First-principles data

Crystal	Symmetry	System	Theory	Remark	Result
double perovskite barium indium niobate	-	(111) face, outermost layer half a plane of In, subsurface BaO₃, from the bulk band edges	HSE06	-	ionization potential 5.0 eV
Hf2TeS6	C2/m	Ni on Hf's site	r²SCAN+rVV10 with HSE06 band edges	-	ZPL (e⁻ capture at q = -1) 0.98 eV; reorganization energy for electron capture by the q = -1 defect 0.59 eV; avg. phonon energy (e⁻ capture at q = -1) 29 meV; lower bound on the Huang–Rhys factor S for electron capture in charge state -1 19.9; classical energy barrier to non-radiative electron capture by the defect in charge state -1 0.07 eV
α-PbO2-type titanium(IV) oxide	-	Al-on-Ti substitution	r²SCAN with HSE06 band edges	-	ZPL (e⁻ capture at q = 0) 3.50 eV; reorganization energy for electron capture by the q = 0 defect 1.06 eV; avg. phonon energy (e⁻ capture at q = 0) 61 meV; lower bound on the Huang–Rhys factor S for electron capture in charge state 0 17.3; classical energy barrier to non-radiative electron capture by the defect in charge state 0 1.41 eV; vertical emission energy for radiative electron capture by the 0 state 2.44 eV
AuNi₄Tb	No. 216	(100) face, outermost layer half a plane of Au, subsurface 2 Ni	r²SCAN	-	outward displacement of the outermost Au atoms relative to the slab centre -0.23 Å
In₂Se₂S	No. 109	F-on-Se substitution, in the growth that favours it most	r²SCAN+rVV10 with HSE06 band edges	further charges may be stable	formation energy for E_F in the middle of the band gap 0.94 eV
MgCu₂SiTe₃S	No. 8	F-on-S substitution, in the growth that favours it most	r²SCAN+rVV10 with HSE06 band edges	-	charge-state +1 formation energy (E_F at the VB maximum) 1.42 eV; charge-state 0 formation energy (E_F at the VB maximum) 2.69 eV; charge-state -1 formation energy (E_F at the VB maximum) 2.99 eV
rutile SnO2	P42/mnm	In on Sn's site next to a vacancy of O	PBE0	-	E_bind (isolated defects minus complex) for In_Sn[−1] + V_O[+2] → (In_Sn-V_O)[+1] 1.23 eV
FeBi₃O₆	No. 36	-	r²SCAN+U	-	Fe–O nearest-neighbor distance 1.87 Å; Bi–O nearest-neighbor distance 2.17 Å
SnLa₃O₃	No. 12	(100) face, outermost layer O, subsurface Sn	r²SCAN	-	specific surface energy 0.7 J/m²
monoclinic hafnium dioxide	-	O self-interstitial	HSE06	shallow levels aren't counted	most positive stable charge state 2 e; lowest charge at which the defect is stable -2 e
ordered Mg₀.₂₅Cd₀.₇₅Se	No. 215	missing Mg atom, in the growth that favours it most	r²SCAN+rVV10 with HSE06 band edges	-	formation energy for E_F in the middle of the band gap 1.79 eV
ordered Hg₀.₅Cd₀.₅S	No. 31	In-on-Cd substitution	r²SCAN+rVV10 with HSE06 band edges	-	(0/+1) level relative to the valence band maximum 1.23 eV; (0/+1) level's depth below the conduction band minimum 0.01 eV